Calculated properties

Crystal; Symmetry; Theory; Drude plasma energy ħΩ_p [eV]; Fermi-surface rms average of vF [×10⁵ m/s]; Electrical resistivity times electron MFP [×10⁻¹⁶ Ω m²]; ωp,min [eV]; max. plasma freq. [eV]; Best-axis ρλ [×10⁻¹⁶ Ω m²]
MnP-type MoAs; -; r²SCAN; 3.06; 3.38; 19.0; 2.44; 3.35; 15.5
CuTiTe2; P21/m; r²SCAN; 1.07; 2.40; 115; 0.78; 1.40; 75.9